* Ga2Sr3Zn2 (C2/m): DFT-r2SCAN shear modulus 19.4 GPa, Young's modulus 48.7 GPa, Poisson ratio 0.25, density 4.36 g/cm³, hydrostatic bulk modulus 32.7 GPa, universal anisotropy index 0.44
* PdPt4Zr (Cmcm): DFT-r2SCAN shear modulus 86.8 GPa, Young's modulus 232 GPa, Poisson ratio 0.33, density 17 g/cm³, hydrostatic bulk modulus 232 GPa, universal anisotropy index 0.55
* La8PtZn2 (C2/m): DFT-r2SCAN shear modulus 12.9 GPa, Young's modulus 34.9 GPa, Poisson ratio 0.35, density 7.05 g/cm³, hydrostatic bulk modulus 38.5 GPa, universal anisotropy index 0.98
* In4MgPd (I4/mcm): DFT-r2SCAN shear modulus 23.3 GPa, Young's modulus 62.2 GPa, Poisson ratio 0.34, density 7.34 g/cm³, hydrostatic bulk modulus 63.9 GPa, universal anisotropy index 0.09
* half-Heusler FeTeTi: DFT-r2SCAN shear modulus 83.1 GPa, Young's modulus 212 GPa, Poisson ratio 0.28, density 7.70 g/cm³, hydrostatic bulk modulus 157 GPa, universal anisotropy index 0.23
* Mo2Ta3Ti (P4/mmm): DFT-r2SCAN shear modulus 62.8 GPa, Young's modulus 170 GPa, Poisson ratio 0.36, density 12.8 g/cm³, hydrostatic bulk modulus 199 GPa, universal anisotropy index 0.58
* Fe17N3Sm2 (R-3m): DFT-r2SCAN shear modulus 87.0 GPa, Young's modulus 220 GPa, Poisson ratio 0.26, density 7.71 g/cm³, hydrostatic bulk modulus 153 GPa, universal anisotropy index 0.05 [lab value: density = 7680 kg/m³ (rhombohedral, Th2Zn17 type)]
* InY4Zn3 (R-3m): DFT-r2SCAN shear modulus 37.5 GPa, Young's modulus 94.1 GPa, Poisson ratio 0.26, density 5.84 g/cm³, hydrostatic bulk modulus 64.3 GPa, universal anisotropy index 0.76
* AgHfSc2 (P4/mmm): DFT-r2SCAN shear modulus 37.9 GPa, Young's modulus 98.1 GPa, Poisson ratio 0.30, density 7.26 g/cm³, hydrostatic bulk modulus 80.3 GPa, universal anisotropy index 0.79
* As2MgO8Sn (C2/m): DFT-r2SCAN shear modulus 52.9 GPa, Young's modulus 130 GPa, Poisson ratio 0.22, density 4.75 g/cm³, hydrostatic bulk modulus 69.8 GPa, universal anisotropy index 0.91
* Sc8Ge3PTe4 (R-3m): DFT-r2SCAN shear modulus 49.5 GPa, Young's modulus 122 GPa, Poisson ratio 0.23, density 5.05 g/cm³, hydrostatic bulk modulus 75.1 GPa, universal anisotropy index 0.36
* InSi23 (Pm-3n): DFT-r2SCAN shear modulus 52.3 GPa, Young's modulus 130 GPa, Poisson ratio 0.24, density 2.37 g/cm³, hydrostatic bulk modulus 82.7 GPa, universal anisotropy index 0.04
* TiCr3Ge2C2 (P3m1): DFT-r2SCAN shear modulus 92.7 GPa, Young's modulus 215 GPa, Poisson ratio 0.16, density 6.30 g/cm³, hydrostatic bulk modulus 104 GPa, universal anisotropy index 0.04
* NaTi2Cl6 (C2/m): r2SCAN+U shear modulus 13.4 GPa, Young's modulus 34.3 GPa, Poisson ratio 0.28, density 2.55 g/cm³, hydrostatic bulk modulus 23.9 GPa, universal anisotropy index 0.62
* BiSc2SbO8 (Cmmm): DFT-r2SCAN shear modulus 89.0 GPa, Young's modulus 229 GPa, Poisson ratio 0.29, density 6.15 g/cm³, hydrostatic bulk modulus 174 GPa, universal anisotropy index 1.8
* LaScZn17 (R3m): DFT-r2SCAN shear modulus 59.3 GPa, Young's modulus 147 GPa, Poisson ratio 0.24, density 7.26 g/cm³, hydrostatic bulk modulus 92.5 GPa, universal anisotropy index 0.03